{"formula": "Mo(110), with half a layer of O in threefold hollows (2×1)", "case": "surface Mo atom (bonded to O and 10 Mo, and to O and C of the adsorbate; 1.2 Å below the adsorbate-free surface's top heavy atom; one of 2 alike) beside intact adsorbed CoCp(CO)2, coverage 0.89 per nm²", "xc": "r²SCAN on r²SCAN+rVV10 geometries", "net Bader charge of the molybdenum atom in the ground state [e]": 0.61, "net Bader charge of the core-ionized molybdenum atom, core-hole charge included [e]": 0.15, "full span of initial-state Mo 3d5/2 XPS shifts within the set of like atoms (highest − lowest) [eV]": 0.09}
{"formula": "clean NiSi(010) surface (indexed in Pnma with b as the shortest axis)", "case": "F atom (in F5Mo; bonded to Mo, and to Si of the surface; one of 2 alike) of reacted MoF6 (split into F4Mo (on Ni and Si) and 2 × F (on Si)), coverage 0.89 per nm²", "xc": "r²SCAN ΔSCF on r²SCAN+rVV10 geometries", "remark": "not checked against measurements; the thin slab distorts; the surface is metastable, as it has a lower form; other products may be lower", "F 1s core-electron binding energy shift (ΔCEBE) relative to F bound to Mo in an isolated MoF6 molecule once the adsorbate-free substrate's work function is added [eV]": -3.35, "initial-state term of ΔE_B(F 1s) relative to F attached to Mo in MoF6 gas, after adding the work function Φ of the adsorbate-free surface [eV]": -0.94, "electronic relaxation part of the work-function-corrected fluorine 1s XPS shift vs. F attached to Mo in MoF6 vapour (Φ of the adsorbate-free surface added) [eV]": -2.41}
{"formula": "Zr adatom on Al-terminated L12 Al3Zr(110)", "case": "ideal cut, lowest-energy termination", "xc": "RPBE", "remark": "the same calculation in r2SCAN missed its lab check on pure metals' adatoms", "hopping barrier along [001] [eV]": 1.11, "diffusion activation energy Q = E_f + E_m along [001], stoichiometric crystal at 300 °C [eV]": 1.95, "migration energy perpendicular to [001] [eV]": 1.35, "sum of formation and migration energies for diffusion across [001], stoichiometric composition at 300 °C [eV]": 2.19}
{"formula": "bare TiN(100) surface relative to an amorphous Si3N4 surface with NH2 and NH densities of 4.3 and 4.3 nm⁻²", "case": "initial uptake of RuO4 after the inhibitor trimethoxy(phenyl)silane (100 Pa; a full layer wherever it stays), precursor at 10 Pa", "xc": "transition-state theory on rev-vdW-DF2//r²SCAN+rVV10 (no better than guessing on published processes)", "remark": "this method missed its lab check on sticking probabilities; first steps on ideal surfaces, not a film's selectivity; one patch of a glass that a learned potential made; the limits are for a further step that takes 1 s or no time; the slab has a lower form; this approach missed its lab check on selectivity; uptake on TiN(100) may be too high", "lower bound of log10 of the TiN(100)-to-Si3N4 uptake-rate ratio at 350 °C": 7.8, "upper bound on log10(r_TiN(100)/r_Si3N4) at 350 °C": 10.1}